Computed values

- YSc4Pd5 (P4/mmm), (110) surface, 9.4 Å film: BEEF-vdW work function 3.57 eV